AgPPt₃ (C2/m, no. 12) was studied in DFT-r2SCAN, where its real part of the dielectric function at 633 nm equals -2.0 and its imaginary relative permittivity (2nk) at 633 nm equals 16. Within DFT-r2SCAN, Al₂Zr₃ (P4/mbm, no. 127) is found to have a real part of the dielectric function at 633 nm of 2.7 and an imaginary relative permittivity (2nk) at 633 nm of 12.